With r²SCAN+D3(BJ), we obtain for the (11-20) surface of Al2PSb in P3m1 (18.4 Å film) an IP of 4.83 eV.
Calculations on a SnGeSTe(11-20) slab in R3m (4.1 Å film) with DFT (LDA) yield a calculated energy gap of 0.96 eV.
Calculations on a 2D sheet of In2Te3 in R-3m (3 layers) with DFT (LDA) yield a work function of 5.48 eV.
With DFT-PBEsol, we obtain for a Ni2LaSi(11-20) slab in R-3m (4.0 Å film) an average nearest-neighbour interatomic distance of 2.407 angstrom, a slab thickness d between the centres of the outermost atoms of 1.980 angstrom and a minimum nearest-neighbour distance of 2.241 angstrom.